Simulation summary

At the r2SCAN+rVV10 level, one H2 molecule in low-density a-SiO2 (at one cell's lowest site, centred 3.11 Å from the nearest atom of the undisturbed glass, closest contact H to O 2.87 Å, at rest) (remark: the glass is a bond-switching model) shows a q_Bader(molecule) of 0.00 e, a molecular bond length of 0.746 Å, a Δr_max of the host atoms of 0.03 Å and an E_strain (glass) of 0.00 eV.
At the r2SCAN+rVV10 level, one H2O molecule in hydrogenated amorphous silicon carbide (SiC:H) with 42% H (modelled as Si40C44H60) (at one cell's lowest site, centred 2.12 Å from the nearest atom of the undisturbed glass, closest contact H to H 1.82 Å, at rest) (remark: the glass is a bond-switching model) shows a q_Bader(molecule) of -0.03 e, a longest intramolecular bond length of 0.971 Å, a Δr_max of the host atoms of 0.18 Å and an E_strain (glass) of 0.06 eV.